Calculations on Ca₂SnSe₄ (Pbam) with r²SCAN+rVV10 yield an occupation n_5s per Sn atom of 1.3, an occupied Sn 5s band centre relative to the VBM of -7.31 eV, an occupation n_5p per Sn atom of 2.0, an occupation n_4p per Se atom of 5.0 and an occupied Se 4p band centre relative to the VBM of -1.76 eV.